O-covered Mo(110) (0.50 ML, threefold sites, 2×1), surface Mo atom (bonded to H, O and 10 Mo, and to Si of the adsorbate; 1.1 Å below the adsorbate-free surface's top heavy atom) beside reacted trisilylamine (split into H6NSi3 (on Mo and O) and 3 × H (on Mo)), at a coverage of 0.89/nm²; r2SCAN on r2SCAN+rVV10 geometries (remark: other products may be lower); Q_Bader of Mo (ground state): 0.44 e; atoms-in-molecules (AIM) charge on Mo with the core vacancy present and its charge counted: -0.04 e